Calculated properties

| Compound | Space group | Case | Theory | Remark | Result | observed |
|---|---|---|---|---|---|---|
| tetragonal SiS₂ | I4̄2d | B atom occupying a Si lattice site (B_Si) | r²SCAN with HSE06 band edges | further charges may be stable | zero-phonon line (ZPL) for electron capture at q = 0 3.18 eV; d_FC (electron capture, initial charge state 0) 0.62 eV; mean phonon energy of the q → q − 1 electron-capture transition with q = 0 48 meV; lower bound on the Huang–Rhys factor S for electron capture in charge state 0 13.0; classical barrier for nonradiative electron capture in the 0 charge state 2.66 eV; E_em (radiative e⁻ capture, initial charge 0) 2.56 eV | - |
| SiO₂ | Ibam | (011) surface plane, terminated by O over Si, from the bulk band edges | r2SCAN | - | valence band maximum below the vacuum level 9.74 eV | SiO2 (amorphous): ionisation energy 9.4 eV |
| MnCr₃Se₈ | R3̄m | - | r²SCAN+rVV10 | - | E_exf 23.3 meV Å⁻²; E_exfoliation 82 meV per atom; interlayer binding energy for an energetically more favourable stacking 27.6 meV Å⁻²; monolayer density of states at the Fermi level 0.49 per eV per atom; monolayer work function 5.97 eV | - |
| Nb2Al0.75Ga0.25C | P63/mmc | random alloy | r2SCAN | - | average Nb–Al nearest-neighbor distance 2.86 Å; average Nb–Ga nearest-neighbor distance 2.85 Å; average Al–Al nearest-neighbor distance 3.10 Å; average Al–Ga nearest-neighbor distance 3.12 Å; average Ga–Ga nearest-neighbor distance 3.14 Å | - |
| InAlO₃ | P6₃/mmc | H at an interstitial site (Hᵢ) | DD-RSH-CAM | - | (+/-) transition level above the valence band 4.93 eV; (+/-) transition level below the conduction band 0.62 eV | - |
| 4H-SiC | - | Cl interstitial migration, 1- charge state | CCSD(T) embedded in RPA+ | this method missed its lab check | migration energy within the (0 0 1) plane 1.22 eV | - |
| CuAu-ordered CuAlS₂ | - | Cu vacancy (V_Cu), growth conditions most conducive to defect formation | r²SCAN with HSE06 band edges | - | formation energy ΔE_f with the Fermi level at the center of the bandgap -0.53 eV | - |
| YCoGa₅ | P4/mmm | (100) surface plane, terminated by a half layer of Ga over YCoGa₂ | r2SCAN | - | outward displacement of the outermost Ga atoms relative to the slab centre -0.02 Å | - |
| BaB₂Se₄ | Cccm | La atom occupying a Ba lattice site (La_Ba) | HSE06 | - | (+/0) donor level above the valence band 2.33 eV; (+/0) donor level below the conduction band 0.21 eV | - |
| MoAl₅ | P321 | (0001) surface plane, terminated by MoAl₂ over 3 Al, MoAl₂, 3 Al, MoAl₂, 3 Al, MoAl₂, 3 Al, MoAl₂, 3 Al and Al and, on the other side, terminated by 3 Al over MoAl₂, 3 Al and Al | r2SCAN | - | surface energy γ̄ (mean of top and bottom surfaces) 1.60 J m-2; average isotropic surface stress (positive = tensile) 3.4 N/m | - |
| CaZnO₂ | Pna2₁ | - | r²SCAN with HSE06 band edges | only lower bounds | p-type pinning energy E_pin(p) − E_VBM 0.39 eV; n-type pinning energy below the conduction band minimum -0.18 eV | - |
| Ba₂Ga₆O₁₁ | Pnnm | Si atom occupying a Ga lattice site (Si_Ga), 8h site at (0.11, 0.29, 0.21) | r²SCAN with HSE06 band edges | - | (+/0) donor level above the valence band 4.51 eV; (+/0) donor level below the conduction band 0.03 eV | - |